{"formula": "orthorhombic molybdenum mononitride", "sg": "#62", "case": "vacancy-mediated migration of chromium, on Mo's site, paired with a vacancy of Mo, axes b < c < a", "xc": "optB86b-vdW on r2SCAN geometries", "μ(Cr) at the transition state [μB]": 0.52}
{"formula": "hexagonal vanadium aluminum carbide", "sg": "#194", "case": "chromium at an interstitial site", "xc": "r²SCAN", "Cr site moment, m(Cr) [μB]": 1.33, "V_rel [Å³]": 13.8, "shortest chromium-aluminum distance [angstrom]": 2.19, "shortest chromium-vanadium distance [angstrom]": 2.46}